{"formula": "a-InGaZnO4 at a low density of 5.53 g/cm³", "case": "Ga atom (bonded to 4 O at 1.80 to 1.91 Å) (the higher in coupling of 2 such), pristine, quenched model 5", "xc": "r2SCAN", "remark": "such values missed their lab check; a learned potential made the glass", "⁷¹Ga quadrupolar coupling constant C_Q [MHz]": 19.6, "asymmetry parameter η of the electric field gradient tensor": 0.63}